Calculated properties

formula, symmetry, system, theory, remark, a_iso(⁹¹Zr) [MHz]
monoclinic zirconia, -, "N_O-Al_Zr pair, charge +1, spin 1/2, on the O site with 3 Zr at a mean 2.09 Å, about C1 symmetry, nucleus: Zr with 7 O at 2.01 to 2.37 Å, 2.97 Å from the atom with the most spin", HSE06, this charge is never the stable one; the isotropic part is numerically unsure by about 3 MHz; the isotropic part lacks core polarization, -4.53
HZO, "Pc, no. 7", "Al_Zr-Al_Hf pair, polar orthorhombic phase, Hf and Zr in alternate (001) planes, charge -1, spin 1/2, about C1 symmetry, nucleus: Zr with 7 O at 2.01 to 2.40 Å, 2.4 Å from the atom with the most spin", DD-PBE0 on HSE06 geometries, this charge is never the stable one; the isotropic part is numerically unsure by about 3 MHz; the isotropic part lacks core polarization, 5.81